- ordered Zr0.5Ti1.5C (space group P-3m1): hybrid DFT (HSE06) density of states within about 0.4 eV of the Fermi level 0.529 states/eV per atom
- CoHfZn (space group P21/m): DFT (PBEsol) density of states within about 0.4 eV of the Fermi level 0.565 states/eV per atom
- Ba2Bi2O7 (space group Imma), germanium-for-bismuth substitution (site 1 of 2), 1 in 8: DFT (PBEsol) density of states within about 0.4 eV of the Fermi level 0.322 states/eV per atom
- C3N4Nb4Ta3 (space group P3m1): r²SCAN-L density of states within about 0.4 eV of the Fermi level 0.472 states/eV per atom